{"formula": "rutile SnO2", "sg": "P42/mnm", "case": "P on O's site", "xc": "r²SCAN", "shortest P–O bond length, q = +7 [Å]": 1.54, "distance of the P atom from the lattice site, charge +7 [Å]": 1.80}
{"formula": "Si(111), with one H on each top Si atom, after 5.2 exchanges per nm² of H for Cl", "case": "one impact of a neutral 50 eV Ar atom, incident along the normal, on a line that passes 1.16 Å from Cl 2.0 Å above the top and 1.16 Å from Si 0.1 Å below the top, slab at 0 K, at the moment of the greatest force on the projectile", "xc": "r²SCAN", "remark": "not checked against measurements; one trajectory, not a mean", "E_pot relative to the resting slab plus the isolated projectile [eV]": 13.43}
{"formula": "W(NtBu)2(NMe2)2 adsorbed on bare Pd(111)", "case": "intact molecule, surface coverage 0.61 nm^-2", "xc": "vdW-DF2", "remark": "the same calculation in r2SCAN+rVV10 missed its lab check; may include a relaxation of the slab itself", "energy of adsorption, negative when adsorption is favorable [eV]": -1.52}
{"formula": "indium phosphide", "sg": "P63mc", "case": "cleavage fracture on (10-10) planes, wurtzite, cleaved across the 2.41 Å interlayer spacing, mixed In/P termination on both faces", "xc": "HSE06 on r2SCAN geometries", "remark": "not checked against measurements", "Griffith work of fracture after relaxation in a 1×1 in-plane cell (both fracture surfaces together) [J m-2]": 1.199}
{"formula": "reaction of TiH2I2 with H2 to form TiH3I and HI in the gas phase", "xc": "ωB97X-D3(BJ)", "d(Ti-I) for the reacting bond of reactant 1 [Å]": 2.50, "Mayer bond order (MBO) of the reactive Ti–I bond in the first reactant": 1.24, "q_Hirshfeld(Ti) in the first reactant [e]": 0.34, "H–H distance of the second reactant's reacting bond [Å]": 0.76, "second-reactant H–H Mayer bond order for the bond that reacts": 1.00}
{"formula": "Ir(111)-(2×2) with 0.25 ML of O in fcc sites", "case": "surface O atom (bonded to Ir, and to C of the adsorbate; 0.9 Å above the adsorbate-free surface's top heavy atom) beside intact adsorbed CF3, θ = 0.98 nm⁻²", "xc": "r2SCAN ΔSCF on r2SCAN+rVV10 geometries", "remark": "its lab check passed, but had no case like this; a bond of the surface opens", "O 1s binding energy (referenced to the Fermi level, calibrated to one measured line) [eV]": 531.02}
{"formula": "wurtzite ZnO", "sg": "P63mc", "case": "Cu on Zn's site next to a vacancy of O, charge 0, spin 1/2, about Cs symmetry, nucleus: Cu with 3 O at 1.91 to 1.95 Å, part of the defect and with the most spin", "xc": "HSE06", "remark": "transition-metal guests' couplings missed their lab check; this charge is never the stable one; the orbital term is left out, and may be large", "axial hyperfine parameter b of copper-63 (A∥ = a_iso + 2b) [MHz]": -269}
{"formula": "amorphous SiO2 with a surface OH density of 4.1 nm⁻²", "case": "C atom (in a molecule with no bond to the surface; bonded to 3 H and C; one of 3 alike) of intact adsorbed tBuOH, θ = 0.69 nm⁻²", "xc": "r2SCAN ΔSCF on r2SCAN+rVV10 geometries", "remark": "its lab check passed, but had no case like this; one small patch, and a learned potential made the glass; the surface is metastable, as it has a lower form", "C 1s binding energy (referenced to the vacuum level of the adsorbate-free surface, calibrated to one measured line) [eV]": 290.41}
{"formula": "reactant adduct in the vapor-phase ligand-exchange step CuI + TiCl4 → CuCl + TiCl3I", "case": "spin-zero state", "xc": "PW6B95-D3(BJ)//ωB97X-D3(BJ)", "remark": "not checked against measurements", "H − H(separated reactants) at 298 K [kJ/mol]": -83.4}
{"formula": "non-crystalline In-Zn oxide of metal composition In:Zn = 1:1", "case": "O atom (bonded to 1 In and 3 Zn; 2.94 Å from the defect) at an O vacancy holding one H (charge -1; as H on metal; the missing O was bonded to 3 In; nearest metals In at 2.1 Å, In at 2.2 Å, In at 2.3 Å, Zn at 3.1 Å and Zn at 3.2 Å)", "xc": "LAK on r2SCAN geometries", "remark": "such values missed their lab check; a learned potential made the glass; it may ionize in a larger cell; metals trap two of the electrons, and in HSE06 such forms are almost never as stable as charge +1; the sign means little, as η is near 1", "NQCC C_Q for ¹⁷O [MHz]": 1.53}
{"formula": "Zr", "sg": "P63/mmc", "case": "interstitial Li", "xc": "PBEsol on r2SCAN geometries", "remark": "not checked against measurements", "E_sol(Li) vs. bulk Li [eV]": 2.43}
{"formula": "SiH4* scission to SiH3* + H* over Ni-terminated δ-phase Ni2Si (100) (lattice axes b < a < c) carrying 5.7 preadsorbed CO per nm²", "case": "1.05 nm² of surface per periodic cell", "xc": "harmonic transition-state theory on r2SCAN+rVV10//rev-vdW-DF2", "remark": "the same calculation in rev-vdW-DF2 missed its lab check on clean surfaces' barriers; the layer rearranges into a higher form than its reference, and a lower one may exist; no saddle was found on the path", "log10(k_rev/s⁻¹) at 300 °C, per site at unit coverages": 12.7, "log10 of the probability of reaction per impinging gas molecule at 300 °C, provided the layer does not block it": 0.0}